Crystal, System, Functional, Remark, Result
"WSi2 thermal ALD with alternating W(CH3)6 and SiH3N(CH3)2 pulses, W(CH3)6 first, on Si-terminated tetragonal WSi2(112)", "doses: 10 Pa for 2 s then 100 Pa for 10 s, with 5 s purges", a mean-field microkinetic model on rev-vdW-DF2 (worse than guessing on published processes), "this model missed its lab check; growth from the precursor alone may be false; the model has no sink for the precursor's carbon, so any that stays limits growth; saturation is unsure, as dense layers rebuild the surface; no growth of WSi2, with solid C favoured; that may be false, as this functional puts deposition too far uphill; not yet steady; a gap in growth may be false, as a full layer can jam in the model", net growth per cycle of silicon at a deposition temperature of 200 °C 0.0085 atoms/nm²; net growth per cycle of tungsten at a deposition temperature of 200 °C 0.00 atoms/nm²
"thermal ALD of TiSi2 on Si-terminated C54-TiSi2(111) from Ti(N(CH3)2)3Cp, then SiHCl3, then H2", "doses: 10 Pa for 2 s then 100 Pa for 10 s then 100 Pa for 10 s, with 5 s purges", a mean-field microkinetic model on r²SCAN+rVV10//rev-vdW-DF2 (worse than guessing on published processes), "this model missed its lab check; the model has no sink for the precursor's carbon, so any that stays limits growth; saturation is unsure, as dense layers rebuild the surface; etching, with solid SiC favoured; that may be false, as this functional puts deposition too far uphill; the amount may depend on the film's assumed reach", net growth per cycle of silicon at a deposition temperature of 400 °C -10 atoms/nm²; net growth per cycle of titanium at a deposition temperature of 400 °C -5.0 atoms/nm²